DFT results

crystal  space group  method  result
hafnium nickel phosphide (HfNi7P2)  I4/mmm  r2SCAN  N(EF) including spin-orbit coupling 0.40 per eV per atom; SOC-corrected cohesive energy 4.99 eV per atom
Sc2NbGa3 intermetallic  Cmmm  r2SCAN  D(EF) 0.57 per eV per atom